First-principles data

Within MACE-MPA-0 (machine-learned potential), lithium triniobate (LiNb₃O₈) (space group C2/c) is found to have a highest zone-centre vibration of the computed cell of 837.9 cm⁻¹.
HgPd₂Pt₂ (space group Immm) was studied in r²SCAN+D3(BJ), where its calculated band gap equals 0.00 eV.
Within r²SCAN, Ca6Se3Te2S (space group C2/m) is found to have a density of 3.819 g/cm³, a mean distance to the nearest neighbour of 2.967 Å, a lattice constant a of 7.423 Å, a lattice constant b of 12.85 Å, a lattice constant c of 7.399 Å and a β of the conventional cell of 109.5 °.
Mo4CoP (space group I422) was studied in r²SCAN, where its volume equals 13.8 Å³ per atom.
Within B1WC, ordered In₀.₂Ga₀.₂Al₀.₆As (space group Imm2) is found to have a calculated band gap of 1.82 eV.
Nb₂ZrN (space group P4/nmm) was studied in GGA-PBEsol, where its lowest optical phonon at the zone centre (negative if imaginary) equals 83.93 cm⁻¹.
Within r²SCAN, ordered Ti₄FeZn₀.₅Cd₀.₅ (space group I4/mmm) (uniaxially strained by +1.5% along [001]) is found to have a lattice constant a of 4.159 Å, a lattice constant c of 21.77 Å, a density of 5.929 g/cm³, a mean distance to the nearest neighbour of 2.704 Å, a shortest distance from Fe to its first shell of neighbours of 2.551 Å and a longest distance from Fe to its first shell of neighbours of 2.553 Å.
Within HSE06, Ga₂AgLiTe₄ (space group I4̄) (+3.6% axial strain along [110] at fixed cross-section) (remark: without LO-TO splitting) is found to have a highest zone-center phonon of 288 cm⁻¹.
HgPtTaLi (space group F4̄3m) was studied in PET-OMat-S (machine-learned potential), where its longitudinal speed of sound in a polycrystal equals 3.787 km/s, its transverse speed of sound in a polycrystal equals 1.731 km/s and its elastic Debye temperature equals 229.1 K.
Within PET-OMat-S (machine-learned potential), AgNiTi (space group I4mm) is found to have a formation energy of -0.19 eV per atom.
Bi₃Mg₂As (space group C2) was studied in r²SCAN, where its hole mass (harmonic mean over directions) equals 0.155 m_e.
Within HSE12s, ordered W₀.₅Mo₀.₅Si (space group P2₁/m) is found to have a density of states within about 0.2 eV of the Fermi level of 0.050 states/eV per atom.